Computed values

Within DD-r2SCANH with spin-orbit coupling, monoclinic YAl3O6 (C2/c) is found to have a calculated band gap of 7.96 eV. Within HSE06 hybrid DFT, monoclinic Pd3Ga2O9 (C2/m) is found to have a calculated band gap of 3.07 eV. Sc6Sn2O (P-3m1) was studied in r2SCAN meta-GGA, where its calculated band gap equals 0.00 eV. Within HSEsol, monoclinic PZT 75/25 (Pm) is found to have a calculated band gap of 3.83 eV.